DFT results

Li2SrSnO4 (space group I-42m) by G₀W₀@r2SCAN, with spin-orbit coupling where it matters, averaged at 300 K, over all directions → mean hole mass by G0W0 3.083 mₑ